B3NPAs (P3m1, trigonal) / PET-OMAD-S (machine-learned potential) / enthalpy of formation: -0.09 eV/atom
Hf3S5Se (P3m1, trigonal) / DFT (LDA) (remark: doubtful: it includes the strain energy of another functional's geometry) / enthalpy of formation: -1.63 eV/atom
strontium zirconium oxide (SrZrO3) (P4mm, tetragonal) / DFT-PBEsol / enthalpy of formation: -3.37 eV/atom [experiment: SrZrO3 (Pnma): formation enthalpy = -3.665 eV/atom (298 K)]
scandium thiophosphate (ScPS4) (I-4, tetragonal) / AM05 / enthalpy of formation: -0.74 eV/atom
aluminum arsenide (AlAs) / MACE-MPA-0 (machine-learned potential) / enthalpy of formation: -0.49 eV/atom [experiment: formation enthalpy = -120 kJ/mol, or -0.6 eV/atom]
SnGa8GeO16 (P-1, triclinic) / MACE-MPA-0+D3(BJ) (machine-learned potential) / enthalpy of formation: -2.03 eV/atom
Ti5HfC3N3 (Pm, monoclinic) / PET-OMat-S (machine-learned potential) / enthalpy of formation: -1.36 eV/atom
HfNb3N4 (R-3m) / DFT-PBEsol / enthalpy of formation: -1.41 eV/atom
Ni4OF6 (P6_3mc, hexagonal) / PBE+U / enthalpy of formation: -1.88 eV/atom
Ti3CuAl2 (P2/m) / DFT-r2SCAN (remark: doubtful: it includes the strain energy of another functional's geometry) / enthalpy of formation: -0.31 eV/atom
GeSiC (P3m1, trigonal) / DFT (LDA) / enthalpy of formation: 1.23 eV/atom
copper monoselenide (CuSe) (Cmcm, orthorhombic) / SCAN (remark: doubtful: it includes the strain energy of another functional's geometry) / enthalpy of formation: -0.15 eV/atom [experiment: formation enthalpy = -36.8 kJ/mol (β, 298 K)]
Ag2TaNbO6 (P4/m) / MACE-MPA-0 (machine-learned potential) / enthalpy of formation: -2.03 eV/atom
BST50 (BaSrTi2O6) (P4mm, tetragonal) / DFT-r2SCAN (remark: doubtful: it includes the strain energy of another functional's geometry) / enthalpy of formation: -3.45 eV/atom
SnHgEuS4 (Pnn2, orthorhombic) / PBE+U / enthalpy of formation: -1.09 eV/atom
GeZrCSn (R3m, rhombohedral) / rVV10 / enthalpy of formation: 0.17 eV/atom
Ta2Zr3Si3 (P6_3/mcm, hexagonal) / revTPSS / enthalpy of formation: -0.88 eV/atom
NiCs3F5 (P4/mbm, tetragonal) / DFT-PBEsol (remark: doubtful: it includes the strain energy of another functional's geometry) / enthalpy of formation: -2.35 eV/atom
AlGa2N3 (P3m1, trigonal) / PET-MAD-S 1.6+D3(BJ) (machine-learned potential) / enthalpy of formation: -1.04 eV/atom
AlBi3O6 (Imm2, orthorhombic) / MACE-MPA-0 (machine-learned potential) / enthalpy of formation: -1.68 eV/atom
GeBi2Sb2S7 (P-3m1) / DFT (LDA) / enthalpy of formation: -0.38 eV/atom
Ni3Pd (Cmmm, orthorhombic) / DFT-PBEsol / enthalpy of formation: 0.06 eV/atom
InSc2N3 (I4/mmm, tetragonal) / AM05 (remark: doubtful: it includes the strain energy of another functional's geometry) / enthalpy of formation: -1.38 eV/atom
AlPtCoTi (P4mm, tetragonal) / DFT-PBE / enthalpy of formation: -0.68 eV/atom
MoSSe (P-6m2, hexagonal) / DFT-r2SCAN (remark: doubtful: it includes the strain energy of another functional's geometry) / enthalpy of formation: -0.85 eV/atom
PbZrS4 (P3m1, trigonal) / DFT (LDA) (remark: doubtful: it includes the strain energy of another functional's geometry) / enthalpy of formation: -0.88 eV/atom
Nb2TiN3 (I4/mmm, tetragonal) / rSCAN / enthalpy of formation: -1.46 eV/atom
GaAl2P2As (Imm2, orthorhombic) / PET-MAD-S 1.6 (machine-learned potential) / enthalpy of formation: -0.63 eV/atom
Fe2Ga (Cmmm) / PET-OMat-S (machine-learned potential) / enthalpy of formation: -0.01 eV/atom
ScInCu2O4 (P2/m, monoclinic) / revTPSS (remark: doubtful: it includes the strain energy of another functional's geometry) / enthalpy of formation: -1.66 eV/atom
AlB2-type CrB2 (P6/mmm) / SCAN (remark: doubtful: it includes the strain energy of another functional's geometry) / enthalpy of formation: -0.27 eV/atom [experiment: formation enthalpy = -129.8 kJ/mol (hexagonal)]
ScSnSbTe4, two-dimensional crystal / DFT-PBE / enthalpy of formation: -0.53 eV/atom